{"compound": "Ge on B's site beside an adatom of H in free-standing monolayer h-BN", "method": "r2SCAN+rVV10 + spin-orbit coupling", "remark": "such values missed their lab check", "trap level E_t − E_v (0/+1) [eV]": -0.95, "vacuum-referenced (+1/0) charge transition level [eV]": -6.99, "trap level E_t − E_v (-1/0) [eV]": 5.13, "vacuum-referenced (0/-1) charge transition level [eV]": -0.91}